WC-type TaN, (11-20) facet, 10.3 Å film; LDA; E_vac − EF 4.69 eV; vs experiment: TaN (phase not stated): work function = 4.3 eV (film, approximate, gate metal)
Y2Ni2BiSb in R3m, rhombohedral, (11-20) facet, 6.7 Å film; GGA-PBEsol; average nearest-neighbour interatomic distance 2.642 angstrom; film thickness (nucleus to nucleus) 4.929 angstrom; shortest interatomic distance d_min 2.562 angstrom
In2Ga3As5 in C2, monoclinic; GGA-PBEsol; a-axis length 13.03 angstrom; b 5.846 angstrom; unit cell dimension c 9.217 angstrom; mass density 5.423 g/cc; average nearest-neighbour interatomic distance 2.498 angstrom; ∠(a, c) of the conventional cell 134.8 deg
Al4Sb3N in P-43m; rev-vdW-DF2; formation energy per atom -0.21 eV per atom
BiSb3Se2Te4 in Cm, monoclinic, (010) facet, 8.4 Å film; r2SCAN+D4 (remark: doubtful: it includes the strain energy of another functional's geometry); surface energy per unit area 0.36 J/m^2
HfTaS2Se2 in Pm, monoclinic, sheet, 2 layers; GGA-PBEsol; theoretical E_gap 0.00 eV
IrNiCuAl3 in P4mm, tetragonal, neutral Al(Ni), 24-atom cell, from the pure elements; GGA-PBE; defect formation enthalpy ΔHf 2.31 eV
HfZrP2Cl2, sheet; GGA-PBE; E_vac − E_VBM 5.82 eV
YbTe in Fm-3m, (001) surface, 9.3 Å film; HSE03 (remark: 4f levels left out); E_vac − E_VBM 5.04 eV
Mo2WS3Te3, sheet; HSE; theoretical E_gap 1.49 eV
zinc-blende InP in F-43m; GGA-PBE; formation energy per atom -0.23 eV per atom; vs experiment: formation enthalpy = -88.7 kJ/mol (298 K)
tetradymite-type Sb2SeTe2, sheet, 2 layers; LDA; E_vac − E_VBM 5.01 eV
Ni5Au7AgIn3 in Amm2, orthorhombic, Ga(In) (next to 10 Au and 2 Ni), 1 in 6; GGA-PBE (remark: doubtful: it includes the strain energy of another functional's geometry); substitutional energy -0.09 eV
rutile RuO2, (001) facet, 4.7 Å film; MACE-MPA-0 (machine-learned potential); surface energy per unit area 1.74 J/m^2
KNiP3O9 in R3, rhombohedral; GGA-PBE; highest spin magnetic moment among all atomic sites 1.654 μB
TiVCN in P4/mmm, tetragonal, (110) facet, 10.4 Å film; WC; theoretical E_gap 0.00 eV
KAgO2 in P21/c, monoclinic; GGA-PBEsol; frequency of the lowest Γ-point optical mode (negative values denote imaginary frequencies) -65.60 cm^-1
zinc blende GaSb, (110) facet, 4.4 Å film; GGA-PBE; E_vac − E_VBM 4.82 eV; vs experiment: ionisation energy = 4.79 eV (single crystal, (110) face, 1x1 surface)
Nb2CP in P63/mmc, hexagonal, neutral V(Nb), 32-atom cell; SCAN; density of states within about 0.4 eV of the Fermi energy 0.263 states/eV per atom
Ni3In2Sb2, (001) film, about 10 Å thick (on the ordered crystal's own axes), with Cu for the outermost Ni; GGA-PBE; theoretical E_gap 0.00 eV
clinopyroxene MgGeO3 in C2/c, (001) surface, 10.3 Å film; HSEsol; E_vac − E_VBM 7.92 eV
alpha-cristobalite-like CO2, B(C), 12.5% B; GGA-PBEsol (remark: doubtful: the moment doesn't fit the electron count, so bands are partly filled on this k-mesh); net μ_spin per cell 0.643 μB; highest spin magnetic moment among all atomic sites 0.053 μB
GaAlN2 in Pmn21, orthorhombic, (100) facet, 9.5 Å film; PET-OMAD-S+D3(BJ) (machine-learned potential); surface energy per unit area 2.54 J/m^2
CoAl, (100) film, about 8 Å thick (on the ordered crystal's own axes), with Ge for the outermost Al; GGA-PBE; net magnetization 0.33 μB/atom
MgSiTe3 in R3m, rhombohedral; rVV10; cell volume per atom 28.5 Å³/atom
CoFe in P21/m, neutral Fe-on-Co antisite, 32-atom cell, Fe-rich; r²SCAN; defect formation enthalpy ΔHf -0.33 eV
TiVMo6N8 in P-3m1, trigonal; RPBE; density of states within about 0.4 eV of the Fermi energy 0.471 states/eV per atom
ferroelectric orthorhombic HfO2, (100) facet, 5.2 Å film; LDA; E_vac − E_CBM 3.67 eV; vs experiment: HfO2 (phase not stated): electron affinity = 2.5 eV
chalcopyrite AgInSe2, (110) facet, 8.6 Å film; r²SCAN; theoretical lowest direct bandgap 1.426 eV; vs experiment: bulk AgInSe2 (chalcopyrite, I-42d): band gap = 1.24 eV
zinc blende GaP, (110) facet, 15.6 Å film; GGA-PBE; average nearest-neighbour interatomic distance 2.367 angstrom; film thickness (nucleus to nucleus) 14.05 angstrom; shortest interatomic distance d_min 2.342 angstrom
CdZn3S2Se2 in P3m1, trigonal, neutral V(Zn) (site 1 of 3), 32-atom cell; PW91; theoretical largest spacing between adjacent energy levels near the Fermi level 1.288 eV; theoretical electronic gap between occupied and empty levels 0.000 eV
TaNb4VN6 in P-6; MACE-MPA-0 (machine-learned potential); cell volume per atom 11.2 Å³/atom